[HSE06] cubic InAl3P4 (P-43m), substitutional Na on the Al site, chemically ordered alloy: emission width at 300 K (electron capture at charge -1) = 0.32 eV